First-principles data

Within HSE06, tetragonal Ni$_{4}$Nb (I4/m, No. 87) is found to have a K$_{0}$ of 222 GPa.